DFT results

We ran r2SCAN on Y substituting for La (16-fold site) in La6Al7 (R-3m) (1 in 12) and found that its density of states within about 0.4 eV of the Fermi energy is 0.650 states/eV per atom.
When neutral V_Te (site 2 of 2) in In5 Te6 (#12) (33 atoms per supercell) is calculated with r2SCAN, the density of states within about 0.4 eV of the Fermi energy is 0.279 states/eV per atom.
When a neutral S vacancy (site 1 of 6) in Nb2Pt3S6Se4 (P3m1) (45-atom cell) is calculated with rVV10, the density of states within about 0.4 eV of the Fermi energy is 0.305 states/eV per atom.
When Sn_Ni (site 1 of 2) in Ni4 O8 Sr1 (#166) (on 1 of 8 sublattice sites) is calculated with PBEsol, the density of states within about 0.4 eV of the Fermi energy is 0.488 states/eV per atom, the spin polarization near the Fermi level is 48.45 %, the net μ_spin per cell is 3.974 μB and the highest spin moment of any atom is 0.769 μB.